CsNa2Sb (R3m) by r²SCAN → conduction-band effective mass 0.16 mₑ
trigonal HgSe (P3_221) by HSE (remark: doubtful: two programs disagree under PBEsol) → conduction-band effective mass 0.51 mₑ; vs experimental value: HgSe (F-43m): electron mass 0.03 m_e (density-of-states)
Pb2ZnSSe2 (Cmc21) by r²SCAN → conduction-band effective mass 0.28 mₑ
monoclinic Se2Te (C2) by r2SCAN+D3(BJ) → conduction-band effective mass 0.14 mₑ
triclinic C8H6CrSe4 (P-1) by r²SCAN → conduction-band effective mass 1.51 mₑ
orthorhombic SbN2F5 (Immm) by r2SCAN+D3(BJ) → conduction-band effective mass 1.26 mₑ
triclinic Rb4AuI2Cl (P-1) by r²SCAN → conduction-band effective mass 0.80 mₑ
tetragonal Al5P2As3 (I-4m2) by mBJ (remark: doubtful) → conduction-band effective mass 0.37 mₑ
orthorhombic BaCu2TiS4 (I222), at a pressure of 4.5 GPa by AM05 → conduction-band effective mass 0.49 mₑ
tetragonal AgCd2AlTe4 (I-42m) by LDA → conduction-band effective mass 0.07 mₑ
monoclinic Ti2I5Br (Cm) by r²SCAN (remark: doubtful) → conduction-band effective mass 2.13 mₑ
triclinic C17H15NS4 (P1) by r2SCAN+D3(BJ) (remark: doubtful) → conduction-band effective mass 2.94 mₑ
monoclinic Ca5N2SeS (Cm) by GGA-PBEsol → conduction-band effective mass 0.31 mₑ
triclinic HfZrPdS6 (P1) by rev-vdW-DF2 (remark: doubtful) → conduction-band effective mass 0.40 mₑ
rhombohedral In2Al3P5 (R3m), ε_biax = +1% in the (0001) plane by GGA-PBEsol → conduction-band effective mass 0.36 mₑ
Se (C2/c), at 4 GPa by rev-vdW-DF2 → conduction-band effective mass 0.20 mₑ